Calculated properties

According to HSE06, an I atom occupying a C lattice site in 4H-CSi (lattice site of multiplicity 2 and Wyckoff letter b, bonded to 4 Si, bond lengths averaging 1.88 Å) (remark: this charge state isn't settled) has a distance from the I atom to its nearest neighbour, Si (charge 0) of 2.40 Å, a displacement of the I atom from the lattice site (charge 0) of 0.08 Å, a distance from the I atom to its nearest neighbour, Si (charge -1) of 2.39 Å and a displacement of the I atom from the lattice site (charge -1) of 0.12 Å.